OH- and NH-terminated β-Si₃N₄(0001) (6.0 OH/nm², 6.0 NH/nm²), tricarbonyl(1,3-cyclohexadiene)ruthenium adsorbed, 1.50 nm² cell by transition-state theory on HSE06-D3(BJ)//r²SCAN+rVV10 (remark: not checked against measurements; the slab has a lower form) -> activation energy for molecular desorption from the Arrhenius equation at 250 °C 0.56 eV, log10 of the rate constant for non-dissociative desorption in s⁻¹ at 150 °C 11.2, log10 of the rate constant for non-dissociative desorption in s⁻¹ at 250 °C 12.5
clean tungsten (110) surface, bis(cyclopentadienyl)dimethylhafnium adsorbed on a full inhibitor layer of trimethoxy(propyl)silane (bound by Si(nPr)(OMe)3 → SiC5H13O2* + CH2O* + ½ H2; 2.0 per nm²), less one molecule per cell,, 1.48 nm² cell by transition-state theory on r²SCAN+rVV10 (remark: not checked against measurements; the reference layer relaxed to a lower form; with estimated vibrations) -> activation energy for molecular desorption from the Arrhenius equation at 250 °C 2.05 eV, log10(A_des / s⁻¹) for molecular desorption at 250 °C 20.9, log10 of the rate constant for non-dissociative desorption in s⁻¹ at 150 °C -3.6, log10 of the rate constant for non-dissociative desorption in s⁻¹ at 250 °C 1.1, log10 of the rate constant for non-dissociative desorption in s⁻¹ at 350 °C 4.3
amorphous HfO₂ with 6.7×10¹⁴ OH/cm², methanethiol adsorbed, 1.19 nm² cell by transition-state theory on rev-vdW-DF2//r²SCAN+rVV10 (remark: not checked against measurements; one patch of a glass that a learned potential made) -> activation energy for molecular desorption from the Arrhenius equation at 250 °C 0.64 eV, log10 of the rate constant for non-dissociative desorption in s⁻¹ at 150 °C 8.8, log10 of the rate constant for non-dissociative desorption in s⁻¹ at 250 °C 10.2, log10 of the rate constant for non-dissociative desorption in s⁻¹ at 350 °C 11.2, log10 of the rate constant for non-dissociative desorption in s⁻¹ at 450 °C 11.9
clean ruthenium (0001) surface, 1,2,4-triazole adsorbed, 1.01 nm² cell by transition-state theory on r²SCAN+rVV10 -> activation energy for molecular desorption from the Arrhenius equation at 250 °C 1.60 eV, log10(A_des / s⁻¹) for molecular desorption at 250 °C 18.2, log10 of the rate constant for non-dissociative desorption in s⁻¹ at 150 °C -0.9, log10 of the rate constant for non-dissociative desorption in s⁻¹ at 250 °C 2.8, log10 of the rate constant for non-dissociative desorption in s⁻¹ at 350 °C 5.2, log10 of the rate constant for non-dissociative desorption in s⁻¹ at 450 °C 7.0